compound, case, functional, remark, result
regular Hf-O bond near the interface of orthorhombic Hf0.5Zr0.5O2(100) on amorphous SiO2, "0.2 Å into the orthorhombic Hf0.5Zr0.5O2 from interface 1, total charge 0, reaction: Hf-O + H2 → Hf-H + H-O", RPBE, one path at one site in one model; not checked against measurements, "forward energy barrier 2.58 eV; back-reaction barrier, E_b,rev 2.19 eV; energy of reaction (final minus initial state) 0.38 eV"
"carbon dangling bond (C on a top-layer Si site, with three C neighbors) near the interface between SiO2 and the polar faces of 4H-SiC (model 4)", "0.9 Å into the 4H-SiC from interface 1, the Si face, (0001), of 4H-SiC against SiO2, total charge 0, reaction: C• + HF → C-F + H", LC-ωPBE, one path at one site in one model; not checked against measurements, "forward energy barrier 2.82 eV; back-reaction barrier, E_b,rev 1.25 eV; energy of reaction (final minus initial state) 1.57 eV"
V_N near the SiO2/GaN interface on the polar faces of GaN, "5.9 Å into the GaN from interface 2, the N face, (000-1), of GaN against SiO2, total charge +2, reaction: H in the N vacancy → the vacancy + H on a nearby anion", HISS, one path at one site in one model; not checked against measurements, "forward energy barrier 2.53 eV; back-reaction barrier, E_b,rev 1.48 eV; energy of reaction (final minus initial state) 1.05 eV"
HfO2/SiO2 on Si(110), "Si dangling bond (backed by three Si, a centre of the Pb family) near the interface, 0.9 Å into the Si from interface 1, the upper (110) face of Si against SiO2, total charge 0, reaction: Si• + H2 → Si-H + H", hybrid DFT (HSE06), "one path at one site in one model; the released atom ends up bonded, not free; this method missed its lab check", "forward energy barrier 1.36 eV; back-reaction barrier, E_b,rev 0.98 eV; energy of reaction (final minus initial state) 0.38 eV"
a regular Al-O bond near the interface of Al2O3 on Ge(001), "0.9 Å into the amorphous Al2O3 from interface 1, the upper (001) face of Ge against Al2O3, total charge 0, reaction: Al-O + H2 → Al-H + H-O", RPBE, one path at one site in one model; not checked against measurements, forward energy barrier 2.35 eV
N3≡Si• dangling bond near the Si3N4/Al0.25Ga0.75N polar-face interfaces, "5.1 Å into the amorphous Si3N4 from interface 2, the N face, (000-1), of Al0.25Ga0.75N against Si3N4, total charge 0, reaction: Si-H + H′2 → Si-H′ + HH′", RPBE, one path at one site in one model; not checked against measurements, forward energy barrier 2.14 eV
dangling bond on a Ge atom bound to three Si atoms in the vicinity of the unstrained Si0.75Ge0.25(001)–SiO2 interface, "0.5 Å into the Si0.75Ge0.25 from interface 2, total charge +1, reaction: Ge-H + H in a bond of the channel → bare Ge + H2", HISS, one path at one site in one model; the reactants have a lower arrangement; the same calculation in HSE06 missed its lab check, forward energy barrier 1.03 eV; energy of reaction (final minus initial state) 0.19 eV
Ga dangling bond with two As and one O back-bond near the Al2O3/cation-terminated In0.5Ga0.5As(001) interface, "0.5 Å into the In0.5Ga0.5As from interface 2, the lower cation-terminated (001) face of In0.5Ga0.5As against Al2O3, total charge 0, reaction: Ga-H + H2O → Ga-OH + H2", hybrid DFT (HSE06), "one path at one site in one model; an end point may not be fully relaxed; more than one step, with one saddle converged; not checked against measurements", forward energy barrier 0.80 eV
"unsaturated bond on a Ge atom bonded to three other Ge atoms, close to the interface of GeO2 on Ge(001)", "1.5 Å into the Ge from interface 2, total charge 0, reaction: Ge-H → bare Ge + H in a nearby bond", RPBE, one path at one site in one model; not checked against measurements, "forward energy barrier 1.69 eV; back-reaction barrier, E_b,rev 0.50 eV; energy of reaction (final minus initial state) 1.18 eV"
vacant oxygen site near the boundary between (11-20)-oriented ZnO and its amorphous Al2O3 overlayer, "0.5 Å into the ZnO from interface 1, total charge 0, reaction: the O vacancy + H2 → 2 H on its cations", HISS, one path at one site in one model; the H2 is bound to the site; not checked against measurements, "forward energy barrier 0.78 eV; back-reaction barrier, E_b,rev 1.59 eV; energy of reaction (final minus initial state) -0.81 eV"
an O vacancy near the interface of amorphous SiO2 on amorphous InGaZnO4, "5.9 Å into the amorphous SiO2 from interface 2, total charge 0, reaction: Si-Si + H2O → Si-OH + H-Si", HISS, one path at one site in one model; not checked against measurements, "forward energy barrier 2.09 eV; back-reaction barrier, E_b,rev 2.08 eV; energy of reaction (final minus initial state) 0.00 eV"
normal Al-O bond near the interface of a-Al2O3 on a-In3GaZn2O8, "2.8 Å into the amorphous Al2O3 from interface 2, total charge 0, reaction: among the atoms of Al-O + HF, a step that breaks O-Al, Al-O, Al-O and O-H and forms Al-O, Al-O and O-H", HISS, "one path at one site in one model; a more direct path may be much lower; more than one step, with one saddle converged; not checked against measurements", "forward energy barrier 0.50 eV; back-reaction barrier, E_b,rev 1.11 eV"
V_O defect in the interface region of a-HfO2 on a-In2O3, "5.4 Å into the amorphous HfO2 from interface 1, total charge +2, reaction: H in the O vacancy + H on a nearby anion → the vacancy + H2", DFT (r2SCAN), one path at one site in one model; may include a change elsewhere in the stack; not checked against measurements, "forward energy barrier 1.09 eV; back-reaction barrier, E_b,rev 0.55 eV; energy of reaction (final minus initial state) 0.54 eV"
vacant O site near the interface of amorphous Al2O3 on bixbyite-phase In2O3(001), "4.8 Å into the bixbyite In2O3 from interface 2, total charge 0, reaction: the O vacancy + H2 → 2 H on its cations", hybrid DFT (HSE06), one path at one site in one model; not checked against measurements, "forward energy barrier 0.69 eV; back-reaction barrier, E_b,rev 1.49 eV; energy of reaction (final minus initial state) -0.79 eV"
"Si-centred dangling bond with O₂Si back-bonds near the interface of SiO2 on Si(001), model #2", "0.9 Å into the amorphous SiO2 from interface 1, total charge 0, reaction: Si• + HCl → Si-Cl + H", HISS, one path at one site in one model; a route with other bond changes is lower; not checked against measurements, "forward energy barrier 0.80 eV; back-reaction barrier, E_b,rev 0.64 eV"
V_O defect in the interface region of a-HfO2 on a-InGaZn4O7, "2.9 Å into the amorphous InGaZn4O7 from interface 2, total charge 0, reaction: the O vacancy + H2 → 2 H on its cations", DFT (r2SCAN), one path at one site in one model; the reactants have a lower arrangement; not checked against measurements, forward energy barrier 0.43 eV; energy of reaction (final minus initial state) -1.00 eV